DFT results

## (CH₃)₃CNH₂(ads) → CH₃C(CH₂)(CH₃)NH₂(ads) + H(ads) on Ru(0001) with 0.6 nm⁻² of preadsorbed para-cymene, 1.59 nm² cell, cymene: p-cymene
RPBE//rev-vdW-DF2 results
remark: the clean surface's cell may differ in width
energy of the transition state less that on the clean surface, both relative to the gas: 0.24 eV